Simulation summary

Formula	Case	Functional	Remark	Result
bare (0001) face of beta-Si3N4	O atom (in C3H7O; bonded to C, and to Si of the surface) of reacted AlMe2(OiPr) (split into Al (on N), 2 × CH3 (on Si) and C3H7O (on Si)), coverage 0.67 per nm²	HSE06 ΔSCF on r2SCAN+rVV10 geometries	its lab check passed, but had no case like this; the surface is metastable, as it has a lower form; other products may be lower	BE(O 1s) relative to E_vac of the surface prior to adsorption (single-line experimental calibration) 537.38 eV
amorphous InGaZnO4 with a surface OH density of 6.9 nm⁻²	surface O atom (bonded to Ga and In, and to Zr of the adsorbate; 0.4 Å below the adsorbate-free surface's top heavy atom) beside reacted Zr(NEtMe)4 (turned into C12H33N4Zr (with H from the slab, on Ga and O)), coverage 0.43 per nm²	HSE06 ΔSCF on r2SCAN+rVV10 geometries	its lab check passed, but had no case like this; one small patch, and a learned potential made the glass; the surface is metastable, as it has a lower form; other products may be lower	BE(O 1s) relative to E_vac of the surface prior to adsorption (single-line experimental calibration) 534.34 eV; oxygen 1s core-electron binding energy shift (ΔCEBE) from the same level in the substrate -0.19 eV
clean monoclinic HfO2(-111) surface	surface O atom (bonded to 3 Hf, and to Mg of the adsorbate; 0.6 Å below the adsorbate-free surface's top heavy atom; one of 2 alike) beside intact adsorbed MgCp2, coverage 0.76 per nm²	HSE06 ΔSCF on r2SCAN+rVV10 geometries	its lab check passed, but had no case like this; partly dissociated, with a bond stretched by over 18%	BE(O 1s) relative to E_vac of the surface prior to adsorption (single-line experimental calibration) 535.11 eV; oxygen 1s core-electron binding energy shift (ΔCEBE) from the same level in the substrate -0.37 eV
bare w-ZnO(10-10)	surface O atom (bonded to 3 Zn, and to Zr of the adsorbate; 0.1 Å below the adsorbate-free surface's top heavy atom) beside the adsorbed product of the step Zr(NMe2)4 → Zr(NMe2)3* + NMe2*, coverage 0.75 per nm²	PBEsol ΔSCF on r2SCAN+rVV10 geometries	its lab check passed, but had no case like this; the product may have lower forms	BE(O 1s) relative to E_vac of the surface prior to adsorption (single-line experimental calibration) 535.57 eV; oxygen 1s core-electron binding energy shift (ΔCEBE) from the same level in the substrate -0.05 eV